Calculations on Ag2 Al1 F6 Li1 [#225] with r²SCAN, of the electrons alone, at long wavelengths yield a refractive index (RI) of 1.618 and a n<sub>max</sub> − n<sub>min</sub> of 0.000.
With r²SCAN, of the electrons alone, at long wavelengths, we obtain for Be2 F3 O3 V1 [#24] a refractive index (RI) of 1.540 and a n<sub>max</sub> − n<sub>min</sub> of 0.079.
Calculations on brannerite-type ZnV<sub>2</sub>O<sub>6</sub> [#12] with r²SCAN, of the electrons alone, at long wavelengths yield a refractive index (RI) of 2.304 and a n<sub>max</sub> − n<sub>min</sub> of 0.269.
With r²SCAN, of the electrons alone, at long wavelengths, we obtain for Cs3 O8 Sc1 V2 [#164] a refractive index (RI) of 1.865 and a n<sub>max</sub> − n<sub>min</sub> of 0.075.